HfZrO4 in Pc, Ga on Hf's site next to Y on Zr's site, polar orthorhombic phase, Hf and Zr in alternate (001) planes, charge -1, spin 1/2, about C1 symmetry, nucleus: Hf with 7 O at 2.03 to 2.28 Å, 4.58 Å from the atom with the most spin | HSE (remark: this charge is never the stable one; the isotropic part lacks core polarization) | principal component of A(¹⁷⁷Hf) with the smallest absolute value: 2.87 MHz | ¹⁷⁷Hf HFC principal value A_ii (second largest in magnitude): 2.92 MHz | largest-magnitude principal value of the ¹⁷⁷Hf hyperfine tensor: 6.09 MHz
monoclinic HfO2 in P21/c, #14, nearest-neighbor In_Hf–La_Hf pair, charge -1, spin 1/2, about C1 symmetry, nucleus: Hf with 7 O at 2.05 to 2.21 Å, 2.18 Å from the atom with the most spin | HSE (remark: this charge is never the stable one; the isotropic part lacks core polarization) | principal component of A(¹⁷⁷Hf) with the smallest absolute value: -8.33 MHz | ¹⁷⁷Hf HFC principal value A_ii (second largest in magnitude): -8.77 MHz | largest-magnitude principal value of the ¹⁷⁷Hf hyperfine tensor: -9.89 MHz
hafnon (HfSiO4), Mn_Hf, charge +2, spin 5/2, about Cs symmetry, nucleus: Hf with 8 O at 2.07 to 2.34 Å, 3.37 Å from the atom with the most spin | HSE (remark: hardly checked against measurements for such a metal; the isotropic part lacks core polarization) | principal component of A(¹⁷⁷Hf) with the smallest absolute value: 1.74 MHz | ¹⁷⁷Hf HFC principal value A_ii (second largest in magnitude): 1.83 MHz | largest-magnitude principal value of the ¹⁷⁷Hf hyperfine tensor: 2.44 MHz